Within SevenNet-l3i5 (machine-learned potential), trigonal Zr$_{2}$C [P$\bar{3}$m1] (on the lattice of Nb2C) (remark: without LO-TO splitting) is found to have a highest zone-center phonon of 673 cm⁻¹. Within LC-ωPBE, cubic LiNbPtZn [F$\bar{4}$3m] (remark: without LO-TO splitting) is found to have a highest zone-center phonon of 449 cm⁻¹.